* wurtzite ZnS [P63mc]: r2SCAN ε_elec from r2SCAN 5.38 [measured: ZnS (phase not stated): electronic permittivity = 5.2]